First-principles data

* RbBC₄N₄ (I4₁/a), neutral vacant rubidium site (Va_Rb), 40-atom cell: TASK net spin moment of the cell 1 μB, largest spin moment on one atom 0.055 μB
* scandium aluminum oxide Sc₃AlO₆ (C2/m), neutral vacant scandium site (Va_Sc) (6-fold site), 40-atom cell: r2SCAN+rVV10 net spin moment of the cell 1.002 μB, largest spin moment on one atom 0.630 μB
* K₄Cu₂SbBi (Amm2), tin at the antimony position (Sn_Sb), 1 in 4: HSE06 (remark: doubtful) net spin moment of the cell 0.500 μB, largest spin moment on one atom 0.090 μB
* InSb-I, gadolinium at the indium position (Gd_In), 1 in 16: PBEsol+U+SOC net spin moment of the cell 7.07 μB, largest spin moment on one atom 6.902 μB, largest orbital moment on one atom, in size 0.010 μB